Calculated properties

We ran DFT-LDA on Zn3CdTe4 (P-4m2) (-1.6% (001) biaxial strain) and found that its V/N is 28.9 Å3/atom.

We ran r2SCAN meta-GGA on Ti2HfN (Cmmm) and found that its V/N is 14.8 Å3/atom.